r2SCAN+D3(BJ) predicts that Bi3AsSe6 [R3m] (under biaxial strain of +2% in the (0001) plane) has a strain normal to the (0001) plane of -2.185 %.